First-principles data

## YNi<sub>2</sub>Sb<sub>2</sub> (1 0 0) (P4/nmm, no. 129), 8.7 Å film
DFT-LDA results
D(E) averaged from about 0.2 eV below to about 0.2 eV above E<sub>F</sub>: 0.598 states/eV per atom

## Y<sub>6</sub>NiSb<sub>2</sub> (P-62m, no. 189), neutral Y self-interstitial (Y<sub>i</sub>), 27-atom cell
HISS results
remark: doubtful
total spin moment m<sub>s</sub> of the cell: 6.258 Bohr magnetons

## ordered Mg<sub>0.5</sub>Zn<sub>0.25</sub>Cd<sub>0.25</sub>Te<sub>0.125</sub>S<sub>0.125</sub>Se<sub>0.75</sub> (Cm, no. 8)
MS1 results
remark: doubtful: it includes the strain energy of another functional's geometry
ΔH<sub>f</sub>: -0.96 eV/atom

## ordered In<sub>0.2</sub>Ga<sub>0.8</sub>N (Imm2, no. 44)
r2SCAN meta-GGA results
a: 3.240 Å
length of lattice vector b: 16.29 Å
cell length c: 4.595 Å

## TiTaCo<sub>2</sub>Al<sub>2</sub>Ni<sub>2</sub> (Cm, no. 8)
DFT (PBEsol) results
mean Al–neighbor distance (12 nearest neighbors): 2.637 Å
mean Ni–neighbor distance (12 nearest neighbors): 2.625 Å

## Hf<sub>5</sub>Co<sub>2</sub>Pt (Fmmm, no. 69), Ir dopant on a Co site (Ir<sub>Co</sub>), 1 in 8
r2SCAN+rVV10 results
remark: doubtful: it includes the strain energy of another functional's geometry
ΔE<sub>sub</sub>: -1.38 eV

## Zr4Zn3Al (P4/mmm), (110) surface, 10.8 Å film
optPBE-vdW results
workfunction: 3.99 eV

## CuAgMoTe4 (P222)
PBEsol+DMFT results
largest long-lived d-shell local moment in the paramagnetic state: 0.042 Bohr magnetons
maximum equal-time d-shell moment: 1.784 Bohr magnetons

## Pd6AuSb2 (C2/m)
r2SCAN meta-GGA results
a: 8.789 Å
length of lattice vector b: 4.080 Å
cell length c: 8.535 Å

## K<sub>2</sub>MgH<sub>4</sub> (0 0 1) (I4/mmm, no. 139), 20.1 Å film
PBEsol+D3 results
computed E<sub>gap</sub>: 2.88 eV

## ordered Mg<sub>0.2</sub>Cd<sub>0.4</sub>Hg<sub>0.4</sub>O (C2/m, no. 12)
r2SCAN meta-GGA results
computed E<sub>gap</sub>: 0.00 eV

## Cu<sub>2</sub>MnSbS<sub>4</sub> (I-42m, no. 121)
r2SCAN meta-GGA results
a: 5.538 Å
cell length c: 10.83 Å

## SiGe (Cm), (010) surface, 7.9 Å film, hydrogen-capped
rev-vdW-DF2 results
E<sub>vac</sub> − E<sub>CBM</sub>: 3.56 eV

## WC-type tantalum nitride, Ga dopant on a Ta site (Ga<sub>Ta</sub>), 1 in 18
SG4 results
D(E) averaged from about 0.4 eV below to about 0.4 eV above E<sub>F</sub>: 0.249 states/eV per atom

## RbCuMnS<sub>2</sub> (I-4m2, no. 119)
DFT (PBEsol) results
atomic volume: 20.7 Å^3/atom

## ZrTiAg, (101)-oriented slab, about 10 Å thick
DFT (PBEsol) results
D(E) averaged from about 0.2 eV below to about 0.2 eV above E<sub>F</sub>: 1.292 states/eV per atom